Q: What does HISS give for a Ba-for-Zr substitution (BaZr) in baddeleyite (O2Zr) (total spin moment of 1 μB in the +1 charge state and 0 μB in the 0 charge state) (remark: the same atoms are lower as another defect; the host also self-traps holes; such values missed their lab check)?
A: The vertical valence-band-to-defect transition energy, initial charge +1 is 2.72 eV.

Task: estimate the r²SCAN result for a Hf–vacancy defect pair (HfGa–VGa) in beta-Ga2O3 (on Ga bonded to 4 O at 1.84 Å on average and Ga bonded to 4 O at 1.84 Å on average, magnetization 1 μB per cell at charge -1 and 0 μB per cell at charge -2, not the lowest-energy form at charge -1) (remark: it has rearranged away from the named sites; one charge is never the lowest (negative U); the host also self-traps holes; such energies were too low in their lab check).
Answer: vertical valence-band-to-defect transition energy, initial charge -1 1.81 eV

Q: What does DD-r²SCAN give for a Si-for-Al substitution (SiAl) in corundum (Al2O3) (total spin moment of 0 μB in the +1 charge state and 1 μB in the 0 charge state) (remark: one charge is never the lowest (negative U); such values missed their lab check)?
A: The E_abs for electron photoemission to the conduction band from q = 0 (vertical) is 4.60 eV and the vertical luminescence energy for valence-band hole capture, initial defect charge 0 is 5.55 eV.

Q: What does HSE give for a N–Sn defect pair (NO–SnIn) in GaInO4Zn in P2/m (cation-ordered cell, In site with 6 O neighbours (mean In–O 2.19 Å), O site with 1 Ga + 3 In neighbours (mean 2.15 Å), total moment 1 μB at q = +3 and 2 μB at q = +2, metastable configuration at q = +2) (remark: it has rearranged away from the named sites; one charge is never the lowest (negative U); the pair isn't bound at some charges; such energies were too low in their lab check)?
A: The E_abs for electron photoemission to the conduction band from q = +2 (vertical) is 1.65 eV and the vertical luminescence energy for valence-band hole capture, initial defect charge +2 is 1.37 eV.

Task: estimate the DD-r²SCAN result for a Ge–vacancy defect pair (GeSi–VO) in α-quartz O2Si (total spin moment of 1 μB in the -1 charge state and 0 μB in the -2 charge state) (remark: the same atoms are lower as another defect; such values missed their lab check).
Answer: E_abs for electron photoemission to the conduction band from q = -2 (vertical) 2.83 eV and vertical luminescence energy for valence-band hole capture, initial defect charge -2 7.75 eV

Q: What does HISS give for a Mg-for-Ti substitution (MgTi) in anatase O2Ti (total spin moment of 2 μB in the +2 charge state and 1 μB in the +1 charge state) (remark: the same atoms are lower as another defect; the host also self-traps holes; such values missed their lab check)?
A: The vertical valence-band-to-defect transition energy, initial charge +2 is 2.78 eV.

Q: What does DD-r²SCAN give for a C–F defect pair (C_Si–F_i) in diamond cubic Si in Fd-3m (total spin moment of 0 μB in the +1 charge state and 1 μB in the 0 charge state) (remark: one charge is never the lowest (negative U); such values missed their lab check)?
A: The E_abs for electron photoemission to the conduction band from q = 0 (vertical) is 0.45 eV and the vertical luminescence energy for valence-band hole capture, initial defect charge 0 is 0.70 eV.